Compound	Symmetry	System	Method	Remark	Result
Ba3Ni2O6	I4/mmm	(101) slab, thickness t = 3.8 Å	DFT-r2SCAN	-	density of states within about 0.2 eV of the Fermi level 0.395 states/eV per atom; spin polarisation near the Fermi level 17.77 %; largest spin moment on one atom 0.953 μB
Cu3In	C2/m	-	DFT-r2SCAN	-	lattice constant a 5.419 Å; lattice constant b 5.417 Å; lattice constant c 8.000 Å
RuRhNiAl3	P4mm	Ga substituting for Al (next to 6 Al, 4 Ni and 4 Ru), 1 in 12	PET-OMat-S (machine-learned potential)	-	substitution energy 0.69 eV
OsO2Cl2	I4/mmm	sheet, 3 layers	rVV10	doubtful: the cells may be in different spin or electronic states, so their differences needn't come from the stated change	largest spin moment on one atom 0.000 μB